Calculated properties

We ran r2SCAN+U and HSE06 on MnAlW2O8 (Pc) (remark: signs depend on the cell's orientation) and found that its piezoelectric matrix element d31 (strain-charge form) is 1.2 pC/N, its piezoelectric matrix element d32 (strain-charge form) is -0.2 pC/N, its piezoelectric matrix element d33 (strain-charge form) is 0.5 pC/N and its piezoelectric matrix element d35 (strain-charge form) is -0.2 pC/N.
We ran r2SCAN+rVV10 and r2SCAN on Ba3Sr3As4P2 (#189) (remark: signs depend on the cell's orientation) and found that its piezoelectric matrix element d11 (strain-charge form) is -3.9 pC/N.
When Ga2SbAs (I-42d) is calculated with r2SCAN+rVV10 and r2SCAN (remark: signs depend on the cell's orientation), the piezoelectric matrix element d14 (strain-charge form) is 4.5 pC/N and the piezoelectric matrix element d36 (strain-charge form) is 4.5 pC/N.
We ran DFT (r2SCAN) on Cd3O2S (#9) (remark: signs depend on the cell's orientation) and found that its piezoelectric matrix element d31 (strain-charge form) is 7.6 pC/N, its piezoelectric matrix element d32 (strain-charge form) is 8.2 pC/N, its piezoelectric matrix element d33 (strain-charge form) is -16.5 pC/N and its piezoelectric matrix element d35 (strain-charge form) is -4.5 pC/N.
When ordered Ga0.875Al0.125Sb (#216) is calculated with r2SCAN+rVV10 and r2SCAN (remark: signs depend on the cell's orientation), the piezoelectric matrix element d14 (strain-charge form) is 4.6 pC/N.
We ran r2SCAN+rVV10 and r2SCAN on Ca2ZnBi2 (Cmc21) (remark: signs depend on the cell's orientation) and found that its piezoelectric matrix element d15 (strain-charge form) is -1.9 pC/N, its piezoelectric matrix element d24 (strain-charge form) is -12.6 pC/N, its piezoelectric matrix element d31 (strain-charge form) is -16.5 pC/N, its piezoelectric matrix element d32 (strain-charge form) is -26.0 pC/N and its piezoelectric matrix element d33 (strain-charge form) is 74.3 pC/N.
We ran r2SCAN and HSE06 on copper metaborate CuB2O4 (remark: signs depend on the cell's orientation) and found that its piezoelectric matrix element d14 (strain-charge form) is 1.4 pC/N and its piezoelectric matrix element d36 (strain-charge form) is 1.4 pC/N.
Experiment gives Bi12SiO20 (I23) a piezoelectric coefficient d14 of 40 pC/N (cubic, single crystal). We ran DFT (r2SCAN) on Bi12SiO20 (I23) (remark: signs depend on the cell's orientation) and found that its piezoelectric matrix element d14 (strain-charge form) is -23.5 pC/N.
We ran DFT (r2SCAN) on Hf3O3N2 (Cm) (remark: signs depend on the cell's orientation) and found that its piezoelectric matrix element d11 (strain-charge form) is -0.2 pC/N, its piezoelectric matrix element d12 (strain-charge form) is -0.9 pC/N, its piezoelectric matrix element d13 (strain-charge form) is 0.2 pC/N, its piezoelectric matrix element d15 (strain-charge form) is 0.1 pC/N, its piezoelectric matrix element d24 (strain-charge form) is -0.8 pC/N and its piezoelectric matrix element d26 (strain-charge form) is -3.5 pC/N.
We ran r2SCAN+rVV10 and r2SCAN on ordered GeTe0.75Se0.25 (#160) (remark: signs depend on the cell's orientation) and found that its piezoelectric matrix element d15 (strain-charge form) is 134 pC/N, its piezoelectric matrix element d22 (strain-charge form) is 52.8 pC/N, its piezoelectric matrix element d31 (strain-charge form) is -18.1 pC/N and its piezoelectric matrix element d33 (strain-charge form) is 73.3 pC/N.
When Ag2IF·H2O (P21) is calculated with r2SCAN+rVV10 and r2SCAN (remark: signs depend on the cell's orientation), the piezoelectric matrix element d14 (strain-charge form) is -0.9 pC/N, the piezoelectric matrix element d16 (strain-charge form) is 2.4 pC/N, the piezoelectric matrix element d21 (strain-charge form) is -0.6 pC/N, the piezoelectric matrix element d22 (strain-charge form) is 4.0 pC/N, the piezoelectric matrix element d23 (strain-charge form) is -0.7 pC/N and the piezoelectric matrix element d25 (strain-charge form) is -0.9 pC/N.
We ran r2SCAN+rVV10 and r2SCAN on LiMnO4·3H2O (P63mc) (remark: signs depend on the cell's orientation) and found that its piezoelectric matrix element d15 (strain-charge form) is -4.6 pC/N, its piezoelectric matrix element d31 (strain-charge form) is 0.2 pC/N and its piezoelectric matrix element d33 (strain-charge form) is 1.0 pC/N.
When BaCuTe2O7 (#40) is calculated with r2SCAN and HSE06 (remark: signs depend on the cell's orientation), the piezoelectric matrix element d15 (strain-charge form) is 0.1 pC/N, the piezoelectric matrix element d24 (strain-charge form) is -4.0 pC/N, the piezoelectric matrix element d31 (strain-charge form) is 0.2 pC/N, the piezoelectric matrix element d32 (strain-charge form) is -1.6 pC/N and the piezoelectric matrix element d33 (strain-charge form) is -2.7 pC/N.
When Ag2GaAlTe4 (#82) is calculated with r2SCAN+rVV10 and r2SCAN (remark: signs depend on the cell's orientation), the piezoelectric matrix element d14 (strain-charge form) is 4.6 pC/N, the piezoelectric matrix element d15 (strain-charge form) is 0.6 pC/N, the piezoelectric matrix element d31 (strain-charge form) is 0.3 pC/N and the piezoelectric matrix element d36 (strain-charge form) is -1.0 pC/N.
We ran r2SCAN+rVV10 and r2SCAN on CdIn2Se4 (P-42m) (remark: signs depend on the cell's orientation) and found that its piezoelectric matrix element d14 (strain-charge form) is 11.5 pC/N and its piezoelectric matrix element d36 (strain-charge form) is 9.3 pC/N.
When SrSn3S4 (#6) is calculated with r2SCAN+rVV10 and r2SCAN (remark: signs depend on the cell's orientation), the piezoelectric matrix element d11 (strain-charge form) is -7.7 pC/N, the piezoelectric matrix element d12 (strain-charge form) is 2.6 pC/N, the piezoelectric matrix element d13 (strain-charge form) is 2.4 pC/N, the piezoelectric matrix element d15 (strain-charge form) is -13.1 pC/N, the piezoelectric matrix element d24 (strain-charge form) is -20.4 pC/N and the piezoelectric matrix element d26 (strain-charge form) is -1.8 pC/N.